First-principles data

At the r2SCAN+rVV10 level, the etch step (*O)3Si(SH) + HCl(g) → (*O)2SiCl(SH) + *OH (HCl breaking the Si-O back bond) on (101) surface of α-cristobalite SiO$_2$ with a single-silanol density of 4.9 nm⁻² (1.63 nm² surface cell) (remark: charges from the smooth valence density) shows an overall Bader (AIM) charge on the atoms of gas-phase origin at the TS geometry of -0.05 e and a total QTAIM charge of the gas-derived atoms with the reaction products adsorbed of -0.06 e. At the optB88-vdW//rev-vdW-DF2 level, the reaction MoCp(CO)2(NO)(g) + 4 HCOOH(g) → Mo(s) + 11 CO(g) + 13/2 H2(g) + 1/2 N2(g) (remark: this method missed its lab check, putting depositions too far uphill) shows an electronic energy of reaction of 10.68 eV, a Gibbs free energy of reaction at 200 °C and 1 bar partial pressure of each gas of 0.09 eV, a Gibbs free energy of reaction at 300 °C and 1 bar partial pressure of each gas of -1.73 eV and a Gibbs free energy of reaction at 400 °C and 1 bar partial pressure of each gas of -3.55 eV. At the scalar-relativistic r2SCAN level, an isolated pair of neutral Mg and As atoms (lowest electronic state found, classical scattering by the repulsive part of the potential, Mg striking As at rest, by laboratory energy) (remark: not checked against measurements) shows a stopping cross section due to elastic nuclear collisions at 132 eV of 150 eV Å², a stopping cross section due to elastic nuclear collisions at 397 eV of 262 eV Å², a stopping cross section due to elastic nuclear collisions at 1324 eV of 433 eV Å² and a stopping cross section due to elastic nuclear collisions at 3973 eV of 593 eV Å². According to transition-state theory on HSE06//r2SCAN+rVV10 with r2SCAN+rVV10's prefactor, a Pt monomer on bare AlN(10$\bar{1}$0) (remark: the same calculation in r2SCAN+rVV10 missed its lab check on barriers) has a jump rate per path along the easiest diffusion direction at 25 °C of 1.1 s⁻¹, a jump rate per path along the easiest diffusion direction at 100 °C of 330 s⁻¹, a jump rate per path along the easiest diffusion direction at 250 °C of 230000 s⁻¹ and a jump rate per path along the easiest diffusion direction at 400 °C of 8.4e+06 s⁻¹. At the DFT-r2SCAN level, Al,Y-codoped polar orthorhombic (Pca2_1) Hf$_{0.5}$Zr$_{0.5}$O$_2$ with Al on 6.25% and Y on 6.25% of the cation sites and compensating vacancies on 3.12% of the O sites (cell and ions relaxed to zero stress, single Hf$_{14}$Zr$_{14}$Al$_2$Y$_2$O$_{62}$ SQS cell, single-domain state, 1 along the long axis, 3 along P measured from the fluorite phase) (remark: not checked against measurements) shows a clamped-film piezoelectric coefficient d33,f along c of -4.32 pm/V. At the LAK ΔSCF on r2SCAN geometries level, an O atom (neighbours Zn at 1.94 Å (which has 5 O), Zn at 2.00 Å (4 O), In at 2.06 Å (5 O), Zn at 2.20 Å (6 O); 3.27 Å from the defect) at an O vacancy holding one H (charge -1; as H on metal; the missing O was bonded to 3 In and 1 Ga; nearest metals In at 2.1 Å, In at 2.3 Å, Ga at 2.4 Å, In at 2.6 Å and Ga at 3.7 Å) in InGaZnO$_4$ (amorphous) (remark: not checked against measurements; a learned potential made the glass; metals trap two of the electrons, and in HSE06 such forms are almost never as stable as charge +1; without the cell's charged background, about 0.2 eV higher per unit of positive charge) shows a core-electron binding energy shift ΔCEBE of O 1s from the O mean in the defect-free film of -0.94 eV. According to optB88-vdW//rev-vdW-DF2, the formation of 2 NH$_2$* from N$_2$H$_4$* on Ru(0001) at a precoverage of 5.9 NH nm⁻² (surface cell area 1.02 nm²) (remark: the same calculation in rev-vdW-DF2 missed its lab check on clean surfaces' barriers) has a reaction barrier measured from the adsorbed reactant of 0.26 eV and a ΔΔE_TS (covered − clean, each vs. gas phase) of 0.43 eV. At the r2SCAN+rVV10 level, sphalerite-structure Al$_{0.67}$Sc$_{0.33}$N:In (12.5 at.% of cations) (zero stress, one Al$_{26}$Sc$_{16}$In$_6$N$_{48}$ special quasirandom structure (SQS)) shows an average AIM (Bader) charge of Al of 2.48 e, an average AIM (Bader) charge of Sc of 1.87 e, an average AIM (Bader) charge of In of 1.48 e and an average AIM (Bader) charge of N of -2.15 e.